DFT results

According to GGA-PBEsol, O diffusion along the (11-23)[1-100] symmetric tilt grain boundary in hcp Ru (remark: the same calculation in r2SCAN missed its lab check) has a Q along [1-100] (formation + migration) of 0.73 eV, a Q along [11-2-2] (formation + migration) of 1.05 eV, an activation energy difference relative to bulk diffusion, along the easiest direction of -0.30 eV and a minimum Q<sub>gb</sub> plus segregation energy, relative to lattice diffusion of -2.20 eV.
At the r²SCAN level, Cl diffusion along the Σ11 (113)[1-10] symmetric tilt grain boundary in fcc Au (remark: this method missed its lab check) shows a Q along [1-10] (formation + migration) of 0.83 eV, a Q along [33-2] (formation + migration) of 1.07 eV, an activation energy difference relative to bulk diffusion, along the easiest direction of 0.09 eV and a minimum Q<sub>gb</sub> plus segregation energy, relative to lattice diffusion of -0.30 eV.